We ran PBEsol on r²SCAN geometries on magnesium interstitial migration in TiTaN2 [I4_1/amd, No. 141] (atomically ordered alloy) (remark: not checked against measurements; a lower, disordered structure isn't counted) and found that its activation energy for migration in the [010] direction is 1.32 eV, its migration barrier in all three dimensions is 1.33 eV, its solution energy at the highest saddle point, relative to bulk Mg is 9.61 eV, its ΔE (true interstitial − most stable form, on a host atom's site) is 0.81 eV and its diffusion barrier between interstitial sites, excluding paths that rest on a host atom's site is 0.52 eV.